Calculated properties

- 4H-SiC grown at T = 1600 °C with anion share 1 and doped with Al to 10^19.2 cm^-3: VASP (PBEsol with hybrid band edges) log10 of the hole concentration in cm⁻³ 16.80, acceptor transition level relative to the VBM 0.354 eV, log10 of the compensating charge concentration in cm⁻³ 15.95, dopant chemical potential relative to saturation -0.162 eV